First-principles data

Crystal, Space group, System, Method, Remark, Formation energy [eV]
Cu2MnGaSe4, I-42m, "neutral missing manganese atom, 32-atom simulation cell, with respect to the elemental phases", MACE-MPA-0 (machine-learned potential), -, 1.8
Hf4N5, I4/m, "neutral N vacancy (5-fold site), 36-atom cell, N-rich", r²SCAN, doubtful, 4.0
BaAu3Ga2, P6/mmm, "neutral antisite gallium on the barium sublattice, 36-atom simulation cell, with respect to the elemental phases", r2SCAN+SOC, doubtful: it includes the strain energy of another functional's geometry, 2.6
HfRhP, P31m, "neutral Hf-on-Rh antisite, 27-atom cell, from the pure elements", GGA-PBEsol, -, 1.4
InGa2As3, Pmm2, "neutral missing gallium atom (site 3 of 3), 24-atom simulation cell, with respect to the elemental phases", r2SCAN+D3(BJ), doubtful, 3.5
CaPt2O4, P42/mmc, "neutral N interstitial, 28-atom cell, from the pure elements", optB86b-vdW, doubtful: it includes the strain energy of another functional's geometry, 2.2
Ca2Pd9Sb4, P-3m1, "neutral Pd vacancy (next to 3 Ca, 5 Pd and 3 Sb), 45-atom cell, from the pure elements", HSE, doubtful: it includes the strain energy of another functional's geometry, 0.4
RhPdCuAl, F-43m, "neutral antisite copper on the rhodium sublattice, 32-atom simulation cell, with respect to the elemental phases", N12, -, 0.8
CoPtSi, F-43m, "neutral missing cobalt atom, 24-atom simulation cell, with respect to the elemental phases", MS-B86bl, -, 1.3
Cu7Zn, Fm-3m, "neutral Cu-on-Zn antisite, 32-atom cell, Cu-rich", PET-OMat-S (machine-learned potential), -, 0.0
Si4CGe3, P-4m2, "neutral missing silicon atom (next to 4 Ge), 64-atom simulation cell, with respect to the elemental phases", optPBE-vdW, doubtful: it includes the strain energy of another functional's geometry, 0.7
Sn3Ge4Se2Te5, Cm, "neutral antisite tin on the selenium sublattice (next to 3 Ge and 3 Sn), 42-atom simulation cell, with respect to the elemental phases", HSE, doubtful: it includes the strain energy of another functional's geometry, 1.7
Ag3Cu, P4/nmm, "neutral missing silver atom (site 2 of 3), 32-atom supercell, Cu-rich conditions", GGA-PBEsol, -, 1.0
Ni6CuGe, P-6m2, "neutral missing nickel atom (site 2 of 2), 24-atom simulation cell, with respect to the elemental phases", GGA-PBEsol, -, 1.2
ScZrZn2, P4/mmm, "neutral antisite scandium on the zinc sublattice, 32-atom simulation cell, with respect to the elemental phases", HSE, doubtful: it includes the strain energy of another functional's geometry, 1.7
GeSi13C2, Cm, "neutral Si vacancy (site 3 of 10), 32-atom cell, from the pure elements", r²SCAN, -, 1.8